LaPdMnGe2 [I-4m2], under biaxial strain of +2% in the (110) plane, other dimensions fixed by AM05+SOC → density of states within about 0.2 eV of the Fermi level 0.476 states/eV per atom, largest spin moment on one atom 3.558 μB, largest orbital moment on one atom, in size 0.014 μB
ZnS [P3m1], under biaxial strain of +2% in the (10-10) plane by HSE06 → computed smallest direct gap 3.066 eV, energy relative to the unstrained cell 6.599 meV/atom, mean in-plane stress, positive in tension 2.606 GPa [lab value: unstrained ZnS (zinc blende, F-43m): band gap 3.7 eV]
scheelite-type PbMoO4, under 12 GPa by r²SCAN → change in volume -11.62 %
HfSiC2 [Pmc21], under biaxial strain of -2.4% in the (001) plane by r²SCAN → volume 12.5 Å³ per atom
Sc2GaAlN4 [P4/mmm], +2.4% biaxial strain in the (001) plane by HSE06 → computed smallest direct gap 1.888 eV, energy relative to the unstrained cell 14.33 meV/atom, mean in-plane stress, positive in tension 8.965 GPa
TiNiCu2 [P4/nmm] by EAM (force field) (remark: doubtful: it relaxed to a cell whose proportions differ from the given one's by over 8%) → volume 13.3 Å³ per atom
CdInGa4 [I-4m2] by r2SCAN+SOC → density of states within about 0.4 eV of the Fermi level 0.355 states/eV per atom
CsRbLi2Zn2O4 [C222], +2% uniaxial strain along [001] by r2SCAN+D3(BJ)-ATM → volume 14.6 Å³ per atom
Lu2MoO6 [I-42m] by HSE06 → lowest optical phonon at the zone centre (negative if imaginary) 75.26 cm⁻¹
SrPbFeBiO6 [F-43m] by SCAN (remark: not the ground state) → computed band gap 0.00 eV
AlBN2 [P-4m2] by LAK → volume 8.1 Å³ per atom
InNbO4 [P2/c], at 8 GPa by r²SCAN → lowest optical phonon at the zone centre (negative if imaginary) 122.4 cm⁻¹
Cs2CaCl2I2 [I4/mmm] by r²SCAN (remark: without LO-TO splitting) → highest zone-center phonon frequency 237 cm⁻¹
SrCdSi [P63/mmc] by PET-MAD-S 1.6 (machine-learned potential) → shear modulus (Hill average) 37.44 GPa, Young's modulus (Hill average) 89.50 GPa, elastic constant C11 127.5 GPa, elastic constant C12 31.85 GPa, elastic constant C13 22.88 GPa, elastic constant C33 60.56 GPa
KInO2 [P63/mmc], under biaxial strain of +2% in the (11-20) plane by r²SCAN → energy relative to the unstrained cell 6.727 meV/atom, mean in-plane stress, positive in tension 3.622 GPa
TiAl2 [P6222], on the lattice of TiSi2 by PBEsol (remark: without LO-TO splitting) → highest zone-center phonon frequency 434 cm⁻¹
Cs3F2Br [P-3m1], under biaxial strain of -4.5% in the (10-10) plane by r²SCAN → energy relative to the unstrained cell 12.13 meV/atom, mean in-plane stress, positive in tension -1.352 GPa
NaBeAs [P4/nmm] by rSCAN → hole mass (harmonic mean over directions) 0.303 m_e
HfRhPtMg [I-4m2] by HSE06 → density of states within about 0.2 eV of the Fermi level 0.224 states/eV per atom, mean Fermi velocity 8.601 10⁵ m/s
HgCd4STe4 [R3m], +1.6% biaxial strain in the (0001) plane, other dimensions held by r2SCANh → computed band gap 0.76 eV
InGa2As3 [Pmm2] by WC (remark: doubtful: it includes the strain energy of another functional's geometry) → formation energy -0.26 eV per atom
GaFeN8 [P-1] by TM → density of states within about 0.4 eV of the Fermi level 0.217 states/eV per atom
Ta3In [Cmmm] by r²SCAN → density of states within about 0.2 eV of the Fermi level 0.832 states/eV per atom, mean Fermi velocity 4.244 10⁵ m/s, Drude plasma energy (mean over directions) 5.200 eV, resistivity times mean free path, ρλ (mean over directions) 9.722 10⁻¹⁶ Ω m², energy relative to the P4/mmm structure 48.20 meV/atom
Ga4SeSTe4 [P1] by MACE-MPA-0 (machine-learned potential) → elastic Debye temperature 186.8 K